Relaxed structures from a DFT study of As on O's site at the perfect basal screw dislocation in ZnO (P63mc)

They can include metastable forms and reference structures, such as a clean host or a free molecule. Learned potentials proposed many of the starting structures, and made any amorphous part.

The defect in the dipole's cell (AsO287Zn288, charge +1), relaxed in r2SCAN:
576
Lattice="16.8602 -15.5683 1.6174 16.7856 15.5684 -1.618 0 0 12.941" pbc="T T T"
Zn 10.489 8.112 -0.7
O 23.588 7.471 -0.617
Zn 23.602 5.504 -0.5
O 12.346 7.49 -0.494
Zn 21.726 8.105 -0.453
O 21.726 10.079 -0.452
Zn 12.404 10.642 -0.522
Zn 12.364 5.506 -0.41
O 17.982 7.467 -0.379
Zn 16.115 8.088 -0.389
O 16.109 10.065 -0.405
Zn 17.979 10.687 -0.382
O 16.122 4.871 -0.306
O 21.75 4.853 -0.346
Zn 17.988 5.492 -0.29
O 17.963 12.662 -0.305
Zn 16.098 13.286 -0.32
O 12.34 2.28 -0.189
Zn 21.757 2.877 -0.173
O 17.976 2.277 -0.129
Zn 16.108 2.899 -0.129
O 16.13 -0.309 0.125
O 21.772 -0.316 0.146
Zn 17.995 0.308 0.104
Zn 12.378 0.319 0.198
O 3.929 2.277 0.208
Zn 16.124 -2.281 0.297
Zn 21.743 -2.289 0.348
Zn 23.667 0.272 0.269
Zn 30.133 2.947 0.268
O 12.382 -2.907 0.396
O 10.536 -0.3 0.421
Zn 12.388 -4.879 0.513
O 23.613 -2.927 0.507
Zn 7.718 2.859 0.45
Zn 23.598 -4.905 0.59
Zn 10.529 -2.264 0.604
O 7.719 4.84 0.57
O 10.524 -5.492 0.721
As 26.971 0.622 0.744
Zn 27.326 -2.731 0.845
O 26.532 2.494 0.774
Zn 26.407 5.505 0.795
O 27.347 -5.433 0.853
O 9.548 7.467 0.913
Zn 6.8 -4.847 0.999
O 6.792 -2.871 1.026
Zn 9.551 5.478 0.982
Zn 24.524 8.115 1
O 24.561 4.862 1.117
Zn 13.309 8.075 1.128
O 13.312 10.056 1.095
O 29.198 -2.907 1.17
Zn 4.928 -2.273 1.232
O 9.489 2.247 1.245
O 13.31 4.877 1.201
O 15.173 7.466 1.225
O 20.788 7.471 1.159
Zn 18.919 8.092 1.238
O 18.918 10.067 1.233
Zn 15.179 10.689 1.214
Zn 20.783 10.697 1.165
Zn 6.781 0.35 1.294
Zn 24.549 2.904 1.295
O 18.929 4.873 1.327
Zn 15.179 5.489 1.309
Zn 20.792 5.498 1.256
O 15.146 12.666 1.292
Zn 18.906 13.286 1.312
O 4.939 -0.301 1.438
Zn 29.285 0.456 1.379
O 20.781 2.27 1.433
Zn 13.293 2.906 1.426
O 32.957 -0.311 1.471
Zn 1.182 0.312 1.493
O 15.157 2.282 1.485
Zn 18.914 2.9 1.485
O 18.933 -0.317 1.723
Zn 15.184 0.312 1.738
Zn 20.797 0.306 1.741
O 15.19 -13.292 1.787
Zn 18.931 -12.665 1.767
O 13.325 -0.309 1.818
Zn 4.874 2.901 1.827
O 18.935 -10.694 1.933
O 15.186 -2.902 1.914
Zn 18.931 -2.29 1.898
Zn 15.22 -10.057 1.966
Zn 20.803 -10.078 1.997
O 15.197 -8.088 2.029
Zn 18.93 -7.48 2.007
O 18.93 -5.505 1.992
Zn 15.193 -4.874 2.018
O 20.801 -2.918 1.961
Zn 13.319 -2.28 2.012
O 24.408 -0.364 2.018
Zn 9.548 0.334 2.026
O 6.71 2.253 2.042
O 29.268 2.415 1.971
O 13.345 -10.661 2.089
O 20.796 -8.104 2.08
Zn 13.334 -7.461 2.145
O 13.328 -5.491 2.135
Zn 20.798 -4.895 2.05
O 24.536 -5.528 2.215
O 9.574 -2.885 2.224
Zn 24.504 -2.304 2.155
Zn 6.755 5.448 2.192
Zn 24.536 -7.517 2.257
Zn 9.593 -4.859 2.34
O 9.592 -8.091 2.362
O 27.357 4.95 2.439
Zn 26.374 -4.941 2.525
O 26.38 -2.915 2.503
Zn 27.466 3.01 2.496
Zn 10.496 8.054 2.542
O 7.735 -5.48 2.617
O 10.509 4.857 2.598
O 23.585 7.475 2.614
Zn 7.745 -2.244 2.651
Zn 23.59 5.507 2.722
O 12.36 7.459 2.74
Zn 12.371 10.663 2.717
O 3.987 -2.896 2.846
Zn 30.15 -2.259 2.802
Zn 12.368 5.481 2.824
Zn 16.113 8.087 2.843
Zn 21.72 8.103 2.778
O 16.113 10.063 2.824
O 21.723 10.078 2.782
O 7.791 -0.271 2.872
O 23.55 2.272 2.898
Zn 10.486 2.894 2.86
O 16.117 4.871 2.925
O 21.729 4.887 2.884
Zn 17.983 5.497 2.94
O 17.981 7.471 2.854
Zn 17.983 10.685 2.852
O 17.97 12.659 2.926
Zn 16.103 13.274 2.914
O 30.156 -0.288 2.966
Zn 26.144 0.346 2.969
O 12.341 2.279 3.042
O 2.128 -0.311 3.105
Zn 3.99 0.325 3.061
Zn 32.036 0.31 3.102
O 17.969 2.278 3.101
Zn 16.1 2.899 3.103
Zn 21.69 2.922 3.051
Zn 17.986 0.308 3.333
O 17.994 -13.292 3.384
Zn 16.133 -12.666 3.407
O 16.122 -0.311 3.358
O 21.651 -0.33 3.413
Zn 12.377 0.317 3.429
O 3.931 2.275 3.443
O 17.988 -2.908 3.513
Zn 16.119 -2.283 3.532
Zn 23.449 0.359 3.537
O 16.133 -10.696 3.589
O 21.744 -10.695 3.614
Zn 18.004 -10.073 3.552
O 17.994 -8.1 3.626
Zn 16.131 -7.468 3.649
O 16.126 -5.496 3.638
Zn 17.994 -4.882 3.608
O 12.382 -2.908 3.632
Zn 21.713 -2.304 3.591
Zn 30.199 2.939 3.607
Zn 12.446 -10.052 3.734
Zn 21.738 -7.504 3.699
O 21.729 -5.525 3.672
O 10.535 -0.302 3.654
Zn 7.716 2.849 3.685
O 12.398 -8.081 3.764
Zn 12.39 -4.879 3.754
Zn 23.585 -4.912 3.84
O 23.575 -2.937 3.777
Zn 10.529 -2.265 3.839
O 7.715 4.829 3.804
O 23.601 -8.138 3.874
O 26.309 2.228 3.929
Zn 10.534 -7.47 3.984
O 10.527 -5.494 3.962
O 27.367 -5.527 4.098
Zn 27.369 -2.338 4.137
Zn 26.372 5.523 4.05
Zn 6.797 -4.846 4.234
Zn 9.55 5.452 4.222
O 9.545 7.435 4.156
Zn 24.511 8.116 4.236
O 6.791 -2.87 4.262
O 27.387 -0.383 4.278
O 24.53 4.876 4.349
O 13.315 10.041 4.32
O 29.224 -2.929 4.41
O 13.312 4.868 4.44
O 20.785 7.482 4.397
Zn 13.309 8.066 4.358
Zn 15.18 10.672 4.448
Zn 20.783 10.695 4.401
Zn 4.926 -2.275 4.467
Zn 6.781 0.346 4.53
O 9.492 2.245 4.481
Zn 24.513 2.913 4.494
Zn 15.179 5.487 4.543
Zn 20.78 5.512 4.498
O 15.177 7.462 4.46
Zn 18.914 8.094 4.474
O 18.917 10.069 4.47
O 15.174 12.645 4.532
Zn 18.906 13.281 4.548
Zn 29.203 0.302 4.621
O 18.919 4.88 4.561
O 4.938 -0.302 4.672
O 32.977 -0.325 4.707
Zn 1.196 0.307 4.729
O 15.157 2.28 4.721
O 20.756 2.282 4.67
Zn 13.291 2.899 4.663
Zn 18.889 2.911 4.722
O 15.235 -13.301 5.05
Zn 18.933 -12.667 5.002
O 18.89 -0.32 4.971
Zn 15.179 0.31 4.971
Zn 20.731 0.327 5.015
O 15.182 -2.907 5.15
Zn 18.908 -2.293 5.137
O 13.32 -0.309 5.053
O 24.604 -0.299 5.108
Zn 4.877 2.897 5.063
O 18.935 -10.696 5.171
Zn 15.225 -10.056 5.215
Zn 20.803 -10.081 5.233
Zn 18.929 -7.483 5.244
O 18.922 -5.509 5.229
O 20.773 -2.925 5.204
Zn 13.317 -2.278 5.247
O 29.137 2.245 5.152
O 15.196 -8.089 5.269
O 20.795 -8.107 5.318
Zn 15.189 -4.88 5.256
Zn 20.789 -4.901 5.289
Zn 9.548 0.332 5.261
O 6.712 2.249 5.28
O 13.355 -10.668 5.376
Zn 13.328 -7.476 5.395
O 13.324 -5.503 5.377
O 24.543 -5.548 5.443
Zn 24.54 -2.299 5.362
Zn 6.755 5.444 5.426
Zn 24.542 -7.529 5.492
O 9.574 -2.885 5.461
O 9.583 -8.082 5.607
Zn 9.589 -4.859 5.574
Zn 27.306 2.85 5.577
O 27.315 4.811 5.648
Zn 26.395 -4.941 5.717
O 26.37 -2.963 5.719
O 10.514 4.849 5.839
Zn 10.496 8.05 5.771
O 7.732 -5.479 5.853
Zn 7.744 -2.246 5.888
Zn 26.367 0.251 5.851
O 23.581 7.472 5.854
Zn 12.381 10.632 5.948
Zn 30.173 -2.3 6.038
Zn 23.579 5.503 5.964
O 12.362 7.455 5.977
Zn 21.718 8.106 6.018
O 21.723 10.08 6.02
O 3.989 -2.898 6.082
O 7.792 -0.272 6.109
O 23.535 2.253 6.103
Zn 10.489 2.886 6.1
O 21.718 4.886 6.119
Zn 12.371 5.478 6.061
O 17.982 7.471 6.092
Zn 16.112 8.081 6.08
O 16.114 10.056 6.064
Zn 17.981 10.685 6.09
O 30.199 -0.333 6.202
O 16.114 4.872 6.163
Zn 17.979 5.498 6.181
O 17.974 12.658 6.166
Zn 16.106 13.275 6.154
O 2.133 -0.316 6.345
Zn 3.994 0.323 6.299
Zn 32.047 0.304 6.328
O 12.345 2.277 6.283
O 17.959 2.281 6.342
Zn 16.09 2.902 6.342
Zn 21.688 2.92 6.282
O 18.014 -13.299 6.629
O 16.101 -0.315 6.598
O 21.724 -0.326 6.603
Zn 17.956 0.313 6.581
Zn 16.163 -12.665 6.666
Zn 12.38 0.315 6.669
Zn 23.556 0.33 6.67
O 3.94 2.273 6.683
O 16.142 -10.698 6.834
O 21.745 -10.699 6.849
Zn 18.009 -10.071 6.793
Zn 17.987 -4.887 6.846
O 17.975 -2.914 6.755
Zn 16.109 -2.286 6.77
Zn 21.713 -2.305 6.812
Zn 30.107 2.876 6.77
O 17.993 -8.1 6.864
Zn 16.128 -7.475 6.892
Zn 21.743 -7.503 6.932
O 16.12 -5.503 6.878
O 21.737 -5.524 6.903
O 12.383 -2.905 6.87
O 10.536 -0.299 6.891
Zn 7.717 2.851 6.922
Zn 12.381 -10.08 6.981
O 12.374 -8.11 7.006
Zn 12.389 -4.875 6.99
O 23.579 -2.924 6.971
O 7.716 4.83 7.041
O 23.601 -8.143 7.11
Zn 23.596 -4.907 7.052
Zn 10.529 -2.262 7.074
Zn 10.523 -7.459 7.226
O 10.525 -5.49 7.2
O 26.301 2.08 7.186
O 27.37 -5.535 7.323
Zn 27.391 -2.419 7.314
O 27.494 -0.457 7.267
Zn 26.371 5.472 7.258
O 9.545 7.437 7.391
Zn 6.797 -4.848 7.473
O 6.792 -2.872 7.5
Zn 9.551 5.454 7.456
Zn 24.519 8.106 7.47
O 24.528 4.83 7.574
O 20.783 7.48 7.635
Zn 13.312 8.063 7.595
O 13.317 10.038 7.568
Zn 20.782 10.696 7.639
O 29.246 -2.962 7.654
Zn 4.926 -2.276 7.704
O 9.492 2.248 7.72
Zn 24.516 2.861 7.705
O 13.314 4.868 7.68
Zn 20.776 5.51 7.737
O 15.179 7.46 7.7
Zn 18.913 8.094 7.712
O 18.917 10.068 7.707
Zn 15.181 10.671 7.683
Zn 6.783 0.348 7.766
Zn 29.247 0.264 7.843
O 18.916 4.876 7.799
Zn 15.183 5.484 7.786
O 15.173 12.644 7.772
Zn 18.907 13.283 7.787
O 4.941 -0.303 7.91
O 32.978 -0.322 7.945
O 20.757 2.272 7.897
Zn 13.294 2.899 7.904
Zn 1.196 0.307 7.965
O 15.161 2.283 7.966
Zn 18.891 2.907 7.959
Zn 18.946 -12.666 8.244
O 18.901 -0.323 8.189
Zn 15.182 0.313 8.221
Zn 20.75 0.312 8.2
O 15.184 -13.3 8.264
O 13.322 -0.305 8.295
O 24.556 -0.337 8.289
Zn 4.88 2.902 8.302
O 18.942 -10.696 8.409
Zn 15.189 -10.081 8.443
O 15.181 -2.907 8.393
O 20.778 -2.928 8.427
Zn 18.913 -2.295 8.368
O 29.128 2.212 8.377
Zn 20.809 -10.079 8.468
O 15.183 -8.108 8.503
Zn 18.932 -7.483 8.48
O 18.923 -5.509 8.463
Zn 15.185 -4.879 8.493
Zn 20.792 -4.904 8.518
Zn 13.317 -2.274 8.485
Zn 9.55 0.336 8.498
O 6.714 2.252 8.519
O 13.325 -10.727 8.588
O 20.798 -8.106 8.551
Zn 13.321 -7.482 8.62
O 13.322 -5.51 8.609
Zn 24.526 -2.331 8.581
Zn 24.544 -7.525 8.72
O 24.543 -5.543 8.666
O 9.573 -2.879 8.697
Zn 26.38 0.18 8.702
Zn 6.758 5.452 8.662
O 9.584 -8.127 8.834
Zn 9.585 -4.849 8.811
Zn 27.3 2.824 8.791
Zn 26.397 -4.934 8.928
O 26.372 -2.951 8.926
O 27.309 4.789 8.87
Zn 10.497 8.056 8.998
O 7.735 -5.489 9.089
Zn 7.742 -2.241 9.124
O 10.51 4.859 9.079
O 23.582 7.462 9.082
Zn 23.578 5.491 9.181
O 12.359 7.459 9.213
Zn 12.371 10.659 9.174
O 3.989 -2.898 9.32
Zn 30.174 -2.3 9.275
O 7.793 -0.269 9.345
O 23.543 2.253 9.341
Zn 10.487 2.896 9.339
Zn 12.37 5.481 9.297
O 17.985 7.467 9.331
Zn 16.117 8.082 9.318
Zn 21.721 8.1 9.254
O 16.116 10.057 9.302
O 21.724 10.075 9.255
Zn 17.983 10.685 9.327
O 16.122 4.87 9.404
O 21.719 4.875 9.351
Zn 17.989 5.493 9.425
O 17.971 12.659 9.404
Zn 16.106 13.278 9.391
O 30.193 -0.334 9.46
Zn 3.994 0.326 9.533
O 12.342 2.283 9.521
Zn 21.686 2.909 9.511
O 2.133 -0.313 9.582
Zn 32.043 0.302 9.567
O 17.979 2.277 9.588
Zn 16.109 2.898 9.583
O 16.128 -0.309 9.836
O 21.675 -0.343 9.81
Zn 17.995 0.306 9.822
Zn 23.498 0.322 9.836
O 18 -13.297 9.855
Zn 16.142 -12.669 9.872
Zn 12.379 0.322 9.909
O 3.932 2.276 9.916
Zn 18.002 -10.073 10.022
O 17.989 -2.908 9.994
Zn 16.121 -2.282 10.005
Zn 21.715 -2.312 10.041
Zn 30.136 2.9 9.955
O 16.136 -10.701 10.055
O 21.749 -10.694 10.087
O 17.993 -8.1 10.097
Zn 16.127 -7.477 10.115
O 16.125 -5.504 10.109
O 21.728 -5.526 10.139
Zn 17.992 -4.883 10.081
O 12.381 -2.903 10.104
O 10.536 -0.295 10.129
Zn 12.373 -10.093 10.196
O 12.373 -8.121 10.232
Zn 21.739 -7.504 10.168
Zn 12.386 -4.871 10.219
O 23.578 -2.949 10.192
Zn 7.719 2.861 10.159
O 23.604 -8.133 10.344
Zn 23.589 -4.923 10.277
Zn 10.528 -2.257 10.312
O 27.439 -0.382 10.266
O 7.721 4.843 10.278
Zn 10.524 -7.463 10.443
O 10.525 -5.494 10.427
O 27.364 -5.523 10.546
Zn 27.38 -2.34 10.503
O 26.292 2.222 10.479
Zn 26.361 5.505 10.46
O 9.55 7.47 10.633
Zn 6.796 -4.849 10.705
O 6.791 -2.873 10.733
Zn 9.553 5.479 10.695
Zn 24.513 8.108 10.701
O 24.522 4.866 10.809
Zn 13.31 8.072 10.824
O 13.31 10.053 10.793
O 29.211 -2.932 10.889
Zn 4.927 -2.273 10.94
O 13.311 4.879 10.92
O 15.174 7.465 10.935
O 20.791 7.469 10.873
Zn 18.923 8.091 10.948
O 18.919 10.066 10.943
Zn 15.181 10.68 10.915
Zn 20.784 10.697 10.873
Zn 6.782 0.353 11.001
O 9.49 2.251 10.956
Zn 24.472 2.907 10.957
O 18.935 4.868 11.038
Zn 15.182 5.489 11.019
Zn 20.8 5.496 10.984
O 15.154 12.654 11.005
Zn 18.906 13.286 11.022
O 4.94 -0.3 11.146
Zn 29.179 0.321 11.056
Zn 13.294 2.909 11.14
O 32.978 -0.321 11.182
Zn 1.194 0.311 11.2
O 15.158 2.283 11.197
O 20.803 2.264 11.154
Zn 18.931 2.895 11.202
O 18.945 -0.315 11.436
Zn 15.186 0.314 11.45
O 15.199 -13.3 11.487
Zn 18.934 -12.666 11.473
O 24.397 -0.365 11.452
O 13.327 -0.307 11.527
Zn 20.816 0.298 11.468
Zn 26.166 0.415 11.483
Zn 4.875 2.903 11.535
O 18.938 -10.695 11.639
O 15.186 -2.903 11.624
Zn 18.931 -2.289 11.607
O 29.183 2.275 11.577
Zn 15.203 -10.071 11.669
Zn 20.804 -10.078 11.703
O 15.189 -8.099 11.733
Zn 18.932 -7.479 11.713
O 18.931 -5.504 11.699
Zn 15.191 -4.875 11.724
O 20.801 -2.916 11.677
Zn 13.32 -2.276 11.72
Zn 9.548 0.339 11.735
O 6.711 2.256 11.75
O 13.337 -10.705 11.801
O 20.797 -8.105 11.788
Zn 13.328 -7.466 11.834
O 13.326 -5.497 11.835
Zn 20.799 -4.894 11.759
Zn 24.504 -2.312 11.804
O 24.536 -5.53 11.906
O 9.572 -2.885 11.93
Zn 27.408 3.016 11.924
Zn 6.755 5.454 11.898
Zn 24.54 -7.518 11.959
Zn 9.587 -4.857 12.043
O 9.582 -8.098 12.055
Zn 26.38 -4.935 12.128
O 26.387 -2.897 12.141
O 27.342 4.942 12.083
O 7.732 -5.487 12.321
O 10.512 4.864 12.309
Zn 7.744 -2.242 12.357
Zn 30.164 -2.266 12.493
O 3.988 -2.896 12.554
O 7.792 -0.269 12.579
O 23.635 2.227 12.637
Zn 10.488 2.901 12.571
O 30.162 -0.309 12.667
O 2.128 -0.311 12.818
Zn 3.99 0.327 12.769
Zn 32.027 0.312 12.788
O 17.995 -13.293 13.09
Zn 16.135 -12.666 13.108
O 17.993 -2.907 13.224
O 16.136 -10.697 13.287
O 21.747 -10.693 13.321
Zn 18.004 -10.07 13.255
O 17.994 -8.098 13.33
Zn 16.129 -7.47 13.348
O 16.127 -5.498 13.342
Zn 17.995 -4.88 13.315
Zn 12.425 -10.026 13.412
Zn 21.739 -7.499 13.403
O 21.74 -5.52 13.376
O 12.391 -8.066 13.461
O 23.603 -8.13 13.58
Zn 10.523 -7.467 13.679
